Q: What does PET-OMat-S (machine-learned potential) give for CoNiSi2Ti (space group I-4m2) (remark: without LO-TO splitting)?
A: The highest-frequency Γ mode without LO–TO splitting is 541 cm-1.

Task: estimate the Stillinger-Weber (force field) result for Cd2HgS2Se (space group P3m1) (+1.6% equibiaxial strain in (0001)) (remark: without LO-TO splitting).
Answer: highest-frequency Γ mode without LO–TO splitting 362 cm-1